## Al2 La1 O6 Y1 [R32, No. 155], biaxially strained by -2.4% in the (0001) plane
DFT-PBEsol results
energy relative to the unstrained structure: 18.98 meV/atom
mean in-plane stress (negative in compression): -12.20 GPa